Simulation summary

* Pt (100) (Fm-3m)/CeO2 (111) (Fm-3m) interface: r2SCAN+rVV10 (remark: this method failed a lab check: work of separation) work of separation per unit area 1.67 J/m2
* NaF (100) (Fm-3m)/AlInP2 (112) (P-4m2) [zincblende (110)] interface: r2SCAN+rVV10 work of separation per unit area 0.469 J/m2, d_min (film–substrate) 1.78 Å, interface dipole potential -2.08 eV
* WC-type tantalum carbide [P-6m2, #187]: DFT (r2SCAN) enthalpy of formation -0.26 eV/atom; vs measured: TaC (Fm-3m): formation enthalpy = -146.5 kJ/mol (298 K)
* FeCo (110) (Pm-3m)/CaZrO3 (001) (Pnma) interface: r2SCAN+rVV10 (remark: this method failed a lab check: work of separation) work of separation per unit area 1.44 J/m2
* Al/ZnSe (110) metal-semiconductor junction: DFT (r2SCAN) γ_int 0.355 J/m2
* TaSi2/GaP (100) metal-semiconductor junction: DFT (r2SCAN) γ_int 1.54 J/m2
* BaTiF6 (11-20) (R-3m) on top of CaMg2As2 (0001) (P-3m1): r2SCAN+rVV10 with HSE06 band edges VBO (BaTiF6 relative to CaMg2As2) -6.33 eV, CBO (BaTiF6 relative to CaMg2As2) -1.54 eV
* YGe/Ge (110) metal-semiconductor junction: r2SCAN with HSE06 band edges Φ_Bn 0.517 eV, Φ_Bp 0.136 eV
* TiSb2 (112) (I4/mcm)/SrZn2As2 (0001) (P-3m1) interface: r2SCAN+rVV10 d_min (film–substrate) 2.68 Å, interface dipole potential 0.223 eV
* IrO2 (100) (P4_2/mnm)/CsPbCl3 (110) (Pm-3m) interface: r2SCAN+rVV10 d_min (film–substrate) 2.24 Å, interface dipole potential 1.23 eV
* Hf (0001) (P6_3/mmc)/PtSb (10-10) (P6_3/mmc) interface: r2SCAN+rVV10 work of separation per unit area 3.27 J/m2, d_min (film–substrate) 2.64 Å, work function of Hf minus that of PtSb 0.0128 eV
* SrF2 (110) (Fm-3m)/CsS (101) (Immm) interface: r2SCAN+rVV10 work of separation per unit area 0.503 J/m2, d_min (film–substrate) 2.80 Å, interface dipole potential 1.08 eV
* 2D heterostructure PtO2/PtSe2: HSE06 with r2SCAN's spin-orbit shift calculated energy gap of PtSe2 1.74 eV, calculated energy gap of PtO2 3.43 eV
* Ta4CuNa7Sb4O24 [P-4, #81]: DFT (r2SCAN) average volume per atom 11.4 Å3/atom
* V2ReCo [Fm-3m]: DFT (r2SCAN) shear modulus 118 GPa, modulus of elasticity in tension 305 GPa
* Bi13Sc26La [P4mm, #99]: r2SCAN+rVV10 calculated band gap E_g 0.00 eV
* PdTe2 (0001) (P-3m1)/BAs (110) (F-43m) interface: r2SCAN+rVV10 (remark: this method failed a lab check: work of separation) work of separation per unit area 0.696 J/m2
* Cr2AlC (0001) (P6_3/mmc) on HfO2 (101) (P4_2/nmc): r2SCAN+rVV10 with HSE06 band edges (remark: this method failed a lab check: a barrier's change between two metals on one substrate) Φ_Bn 2.44 eV, Φ_Bp 3.86 eV
* 2D heterostructure ZrSSe/WSSe: r2SCAN+rVV10 with HSE06 band edges (remark: this method failed a lab check: barrier for holes) VBO (WSSe relative to ZrSSe) 1.05 eV
* Eu/InAs (100) metal-semiconductor junction: DFT (r2SCAN) γ_int -3.58 J/m2
* BeO (10-10) (P6_3mc) on top of BeSe (100) (F-43m): r2SCAN+rVV10 with HSE06 band edges VBO (BeO relative to BeSe) -4.02 eV, CBO (BeO relative to BeSe) 2.24 eV
* Ti (10-10) (P6_3/mmc) on SrS (100) (Fm-3m): r2SCAN+rVV10 with HSE06 band edges (remark: this method failed a lab check: a barrier's change between two metals on one substrate) Φ_Bn 0.0770 eV, Φ_Bp 3.34 eV
* NbPd3 (001) (I4/mmm)/TiO2 (112) (I4_1/amd) interface: r2SCAN+rVV10 (remark: this method failed a lab check: work of separation) work of separation per unit area 2.63 J/m2
* InxGa1−xAs (x = 0.25)/In0.375Al0.625As0.75P0.25 heterojunction, strained to In0.25Ga0.75As (001): HSE06+SOC CBO (In0.375Al0.625As0.75P0.25 relative to In0.25Ga0.75As) 0.679 eV, VBO (In0.25Ga0.75As relative to In0.375Al0.625As0.75P0.25) 0.394 eV, calculated energy gap of In0.25Ga0.75As 0.883 eV, calculated energy gap of In0.375Al0.625As0.75P0.25 1.96 eV